DFT results

r2SCAN+rVV10 gives MgInI4 (P222) a density of 4.10 g/cm³ and a cohesive energy of 2.55 eV/atom.
hybrid DFT (HSE06) gives CsYBeSe3 (Cmcm) a theoretical band gap of 2.99 eV.
DD-r2SCANH gives monticellite (calcium magnesium orthosilicate) an excess of the least direct gap over the band gap by DD-r2SCANH of 0.00 eV.
DFT (r2SCAN) gives Ra2ScNbO6 (Cmm2) a density of 7.77 g/cm³, an energy above competing phases of 24 meV/atom and a cohesive energy of 6.35 eV/atom.